Simulation summary

Compound, System, Functional, Remark, Result
a free-standing (-111) film of 6 cation layers cut from monoclinic (P21/c) HfO2, "with 2 H2O taken up on each face, doped with 2 La for Hf and 1 O vacancy per 44 Å² cell, dopants in the outermost cation layer", one-shot HSE06 on r²SCAN+rVV10 orbitals and geometries, not checked against measurements; includes a lasting rearrangement of the host, "E_sol (from h-La2O3, releasing m-HfO2) -0.189 eV per La"
"free-standing wz-AlN(10-10) (bulk space group P6_3mc, thickness of 6 cation layers)", "1 La_Al in a bare 3×2 cell of 92 Å², dopants in the first subsurface cation layer", r²SCAN on r²SCAN+rVV10 geometries, not checked against measurements, solution energy (taking up rock-salt LaN and giving off wurtzite AlN) 2.171 eV per La; doping-induced change in the vacuum level difference (dopant-side surface minus opposite surface) -0.68 eV